Within r²SCAN, the (20-21) surface of Ta2GeC [P63/mmc] is found to have a surface energy of 2.15 J/m².
SmCr4Al8 [I4/mmm] was studied in r2SCAN+rVV10, where its density equals 4.50 g/cm³, its energy above competing phases equals 0 meV/atom and its states at Fermi level equals 0.27 per eV per atom.
Mg2HgCdSe4 [I-4] was studied in r2SCAN+rVV10, where its volume equals 27.3 Å³ per atom.
Within r²SCAN, tetragonal HfCrAl₆ [P4/mmm] is found to have a shear modulus of 90 GPa and a Young's modulus of 211 GPa.
Within r²SCAN, the (001) surface of Ti2Co3Pt3 [Pmmm] is found to have an adsorption energy of H by r2SCAN of -0.67 eV.
Mg17Al11Sn [Cm] was studied in r²SCAN, where its shear modulus equals 26 GPa and its Young's modulus equals 67 GPa.
pyrite-type CdSe₂ was studied in r²SCAN, where its volume equals 24.8 Å³ per atom.
Within GGA-PBEsol, hexagonal Zr₂IrAl₃ [P6₃/mmc] is found to have an energy of formation of -0.75 eV per atom.
Within r²SCAN, K2LiAlP2 [Ibam] is found to have an electronic permittivity by r2SCAN of 5.32.
A (102) slab of orthorhombic sulfurous anhydride [Aea2] was studied in r2SCAN+rVV10 (remark: may be polar), where its surface energy equals 0.34 J/m².
Within r2SCANh, triclinic Ga₁₇O₁₆(AsPO₆)(AsO₄)₅ [P1] is found to have an energy of formation of -1.81 eV per atom.
Within r²SCAN, a (20-1) slab of monoclinic ZnHf₆N₃ [P2₁/m] is found to have a work function of 4.16 eV.
monoclinic Rb₄BiSb(IO₃)₁₀ [C2] was studied in HSE06 with spin-orbit coupling, where its calculated band gap equals 3.80 eV.
A (116) slab of tetragonal MnZn₂ [I4₁/amd] was studied in r²SCAN (remark: on (116), next to Mn and Zn), where its energy of H2O's fragments side by side in r2SCAN equals -1.03 eV.
A (21-30) slab of hexagonal ScHf₃Zr₂ [P-62m] was studied in r²SCAN, where its surface energy equals 1.88 J/m².
Within GGA-PBEsol, Rh2BiSb [P-6m2] is found to have a density of 11.30 g/cm³, an energy above competing phases of 23 meV/atom and a states at Fermi level of 0.56 per eV per atom.